Computed values

Calculations on a V_In⁰ center (6-fold site) in CaIn4Mg6 (No. 187) (33-atom cell) with DFT-PBEsol yield a N(E) within ~0.4 eV of E_F of 0.380 states/eV per atom.
Calculations on Hf substituting for V in Nb2V3Al (R-3m) (1 in 12) with DFT (r2SCAN) yield a N(E) within ~0.4 eV of E_F of 0.987 states/eV per atom.
With DFT-PBEsol, we obtain for a neutral Ru-on-Ga antisite in RuGa (P4/mmm) (under -1.5% of biaxial strain in the (001) plane, 32-atom cell) a N(E) within ~0.4 eV of E_F of 0.891 states/eV per atom.
With DFT (LDA), we obtain for a Zn_Ag center (site 2 of 4) in Ag4Al7 (No. 1) (1 in 12) a N(E) within ~0.4 eV of E_F of 0.301 states/eV per atom.
With DFT (r2SCAN), we obtain for a Zn_Sn center in IrSn (No. 164) (1 in 18) a N(E) within ~0.4 eV of E_F of 0.433 states/eV per atom.
With r2SCAN+D3(BJ), we obtain for NbPtS2SeTe (No. 1) a N(E) within ~0.4 eV of E_F of 0.469 states/eV per atom and a mixing energy relative to NbPtS2Se2 and NbPtS2Te2 in the Cm structure of 3.552 meV/atom.
With hybrid DFT (HSE06), we obtain for a Tl_Al center in AlTi4 (No. 15) (1 in 6) (remark: doubtful: the average over energy may be far from the value at the Fermi level itself, and can even change the other way) a N(E) within ~0.4 eV of E_F of 0.776 states/eV per atom.
Calculations on a V_Si⁰ center (next to 3 Rh, 1 Si and 5 Y) in RhSi3Y3 (No. 2) (28-atom cell) with HSE03 yield a N(E) within ~0.4 eV of E_F of 0.498 states/eV per atom.